{"compound": "zinc-blende CdTe", "space_group": "F-43m", "system": "Bi on Te's site, with the pure elements as reservoirs", "method": "rev-vdW-DF2 with HSE06 band edges", "remark": "not checked against measurements", "formation energy with the Fermi level at midgap [eV]": 1.82, "defect charge state q (EF at midgap) [e]": -1}
{"compound": "inverse spinel Zn2SnO4", "space_group": "P4122", "system": "Sr dopant on a Zn site, substitutional on Wyckoff site 4c, surrounded by 4 oxygen atoms at a mean 1.99 Å, atoms taken from and returned to the pure elements", "method": "r2SCAN with HSE06 band edges", "remark": "not converged with the cell's size; not checked against measurements", "formation energy with the Fermi level at midgap [eV]": -2.27, "defect charge state q (EF at midgap) [e]": 0.00}
{"compound": "CuAu-I GaAlAs2", "system": "Co dopant on a Ga site, ordered structure, atoms exchanged with the bulk elements", "method": "rev-vdW-DF2 with HSE06 band edges", "remark": "not checked against measurements", "formation energy with the Fermi level at midgap [eV]": 1.68, "defect charge state q (EF at midgap) [e]": -1}
{"compound": "GaP", "system": "Ir dopant on a Ga site, each chemical potential set to the energy per atom of the pure element", "method": "HSE06", "remark": "a hybrid suits this metal reservoir poorly; not checked against measurements", "formation energy with the Fermi level at midgap [eV]": 1.75, "defect charge state q (EF at midgap) [e]": 0.00, "formation energy at the VBM for charge state +2 [eV]": 1.13, "formation energy at the VBM for charge state +1 [eV]": 1.21, "formation energy at the VBM for charge state 0 [eV]": 1.75, "formation energy at the VBM for charge state -1 [eV]": 3.08}